Simulation summary

When Hg₂AsI (No. 51) is calculated with PBE+D3, the magnetization M is 0.00 μB per atom.

When Co₄Ni (No. 123) is calculated with DFT (r2SCAN), the highest magnetic moment on any atom is 2.07 μB, the magnetisation μ0M is 1.78 T, the spin polarization ratio at the Fermi energy (absolute value) is 70 % and the ferromagnetic stabilization energy relative to the lowest competing magnetic order is 52 meV per magnetic atom. Experiment gives Ni0.2Co0.8 (alloy, hcp, P63/mmc) a saturation magnetisation of 1.635 T.

We ran DFT (r2SCAN) on Mn₆NiSb₆ (No. 189) and found that its volume is 20.2 Å^3/atom.

We ran r2SCAN+rVV10 on Gd₂O₂Br (No. 139) and found that its heat of formation is -3.15 eV/atom.